First-principles data

When α-TiNBr (space group Pmmn) is calculated with rev-vdW-DF2, the calculated energy gap of a single layer in vacuum is 0.59 eV.